First-principles data

PtIrAlAs (Pmn21), on the lattice of PtNiAlAs by GGA-PBE -> average nearest-neighbor distance 2.481 Å, average nearest-neighbor distance at the 10-coordinate Ir site 2.677 Å
InB2N2P (Cm, monoclinic) by PW91 -> electron effective mass m* 0.90 m0
Ga6P4SbAs (Cm, monoclinic) by GGA-PBEsol -> lowest zone-center optical phonon frequency (negative if imaginary) 63.62 cm^-1
LaYSc2O6 (R32), at 4 GPa by LDA -> calculated E_gap 3.82 eV